1. alpha-Bi2SeO5 in Aem2, no. 39: rVV10 computed direct gap E_g,dir 2.721 eV